DFT results

RuBiO$_3$ (R3c), under +6.75% shear between [0001] and [1$\bar{1}$00]; r2SCAN; average nearest-neighbour interatomic distance: 2.104 Å; shortest bond length from Ru to its first coordination sphere: 2.020 Å; maximum first-shell Ru–neighbour separation r$_{max}$: 2.117 Å